First-principles data

Compound; Case; Method; Remark; Anion vertical detachment energy [eV]
gaseous Ta(NtBu)Br; name: bromo(tert-butylimido)tantalum; B2GP-PLYP-D3(BJ)//ωB97X-D3(BJ); not checked against measurements; 1.90